First-principles data

Compound	Case	Theory	Shortest nonbonded O···Si distance between adsorbate O and surface Si [Å]
Mo(CO)6 adsorbed on Si(110), with one H on each top Si atom	coverage 0.80 per nm², intact	r²SCAN+rVV10	3.54